First-principles data

With HSE06 on r²SCAN geometries, we obtain for an O atom (bonded to 1 In and 2 Ga; 3.41 Å from the defect) at an O vacancy (charge +2; the missing O was bonded to 1 In, 1 Ga and 2 Zn; nearest metals Zn at 2.0 Å, Ga at 2.1 Å, Zn at 2.1 Å, In at 2.9 Å and Zn at 3.1 Å) in InGaZnO₄ (amorphous, low density, 4.75 g/cm³) (remark: such values missed their lab check; a learned potential made the glass) a C_Q (e²qQ/h) of ¹⁷O of 6.40 MHz.